Calculated properties

Within DFT (LDA), CdI2-type SnSe$_2$ (remark: without LO-TO splitting) is found to have a highest Γ-point phonon frequency of 243 cm^-1.

Within rev-vdW-DF2, SnSTe (space group C2/m, #12) (+1.6% biaxial strain in the (100) plane, other dimensions held) (remark: without LO-TO splitting) is found to have a highest Γ-point phonon frequency of 253 cm^-1.